DFT results

At the HISS level, oxygen vacancy near the Al₂O₃/In₀.₅Ga₀.₅As(110) interface (0.3 Å from Al₂O₃/In₀.₅Ga₀.₅As interface 1 on the upper (110) face of In₀.₅Ga₀.₅As, within the amorphous Al₂O₃) (remark: one site in one model; includes a wider rearrangement of the stack; the carrier is trapped on other atoms nearby; the same calculation in HSE06 missed its lab check) shows an ε(+1/0) − E_VBM, In₀.₅Ga₀.₅As of 0.10 eV.